- LaBi3Te6 [P21/m], neutral Bi vacancy: r²SCAN change of the net moment by a vacancy 0.00 μB
- NiAu3 [P4/mmm]: r²SCAN formation energy 0.06 eV per atom
- Al1 Cu1 Te2 [I-42d, tetragonal], (110) slab: the study of adsorption in HSE06 (starting from r2SCAN+rVV10's structures) adsorption energy of CO by HSE06 -0.49 eV
- Mo6Co7 [R-3m]: GGA-PBEsol largest atomic moment 0.98 μB, magnetisation 0.13 T, size of the spin polarisation at Fermi level 8 %, lead of parallel spins over the best other order 5 meV per magnetic atom
- L10 FePd, neutral Fe monovacancy (V_Fe): r²SCAN change of the net moment by a vacancy -3.04 μB
- Bi1 Se4 Te1 [P2/m, monoclinic], (100) slab: r2SCAN+rVV10 work function 5.83 eV
- ZnGa2GeN4 [I-42m]: r2SCANh magnetic moment 0.00 μB per atom
- Sc2HfN3 [P-3m1]: r2SCAN+rVV10 density 7.56 g/cm³, energy above competing phases 13 meV/atom, cohesive energy 7.15 eV/atom, states at Fermi level 0.17 per eV per atom